PBEsol gives palladium manganese nickel oxide (Pd₂MnNiO₄) [No. 10] (in the Pd₂CoNiO₄ lattice) a density of states within about 0.2 eV of the Fermi level of 0.480 states/eV per atom, a spin polarisation near the Fermi level of -15.30 % and a largest spin moment on one atom of 2.614 μB.
PBE predicts that Nb₄TaCN₄ [No. 38] (pressurized to 12 GPa) has a density of states within about 0.2 eV of the Fermi level of 0.316 states/eV per atom.
PBE gives GeIn₂S₂Te₂ [No. 119] a density of states within about 0.2 eV of the Fermi level of 0.282 states/eV per atom.
PBE predicts that the Zr-Cu-In-Bi compound ZrCuInBi [No. 129] has a density of states within about 0.2 eV of the Fermi level of 0.440 states/eV per atom.
r2SCAN gives ReHfS₂Se₂ [No. 187] (in the MoReS₂Se₂ lattice) a density of states within about 0.2 eV of the Fermi level of 0.620 states/eV per atom.
PBE predicts that Sb₂RuFeO₆ [No. 12] has a density of states within about 0.2 eV of the Fermi level of 0.617 states/eV per atom, a spin polarisation near the Fermi level of -43.99 % and a largest spin moment on one atom of 3.275 μB.
PBEsol gives thorium silicide (ThSi) [No. 194] (optimized from the NiAs prototype) a density of states within about 0.2 eV of the Fermi level of 0.881 states/eV per atom, a mean Fermi velocity of 3.731 10⁵ m/s, a shear modulus (Hill average) of 25.61 GPa, a Young's modulus (Hill average) of 69.29 GPa, an energy relative to the Pnma structure of 406.9 meV/atom and a Poisson's ratio (Hill average) of 0.353.
r2SCAN predicts that hafnium molybdenum nitride (HfMoN₂) [No. 59] (in the HfZrN₂ lattice) has a density of states within about 0.2 eV of the Fermi level of 0.184 states/eV per atom.
MS2 predicts that Ta2MoN3 [P-6] has a density of states within about 0.2 eV of the Fermi level of 0.416 states/eV per atom.
LAK gives zinc tin nitride (ZnSnN₂) [No. 46] (remark: doubtful) a density of states within about 0.2 eV of the Fermi level of 0.019 states/eV per atom.
LDA+U predicts that titanium tantalum oxide (TiTaO₄) [No. 65] (pressurized to 5 GPa) has a density of states within about 0.2 eV of the Fermi level of 0.457 states/eV per atom, a spin polarisation near the Fermi level of 50.46 % and a largest spin moment on one atom of 0.390 μB.
LDA gives titanium vanadium nitride (Ti₄VN₅) [No. 166] a density of states within about 0.2 eV of the Fermi level of 0.464 states/eV per atom.